DFT results

clinopyroxene MgGeO3 (space group C2/c), B substituting for Ge, 1 in 8 by HSE06 -> a-axis lattice constant 9.509 angstrom, length of lattice vector b 8.965 angstrom, lattice constant c 5.109 angstrom, doped-site bond distance d_avg, averaged over the 4 nearest neighbours 1.501 angstrom, change in cell volume per atom -2.257 %
ordered Hf0.5Zr0.5S0.5Se1.5 (space group Cm, monoclinic), 2D sheet, 1 layer by SCAN -> electron affinity χ 5.1 eV
A15 Nb3Te, P replacing Te (P_Te), 1 in 8 by HSE06 -> N(E) within ~0.4 eV of EF 0.382 states/eV per atom
Nb-Au compound Nb2Au3 (space group I4/mmm, tetragonal), (110) face, 6.1 Å film by HSE06 -> electron work function 4.4 eV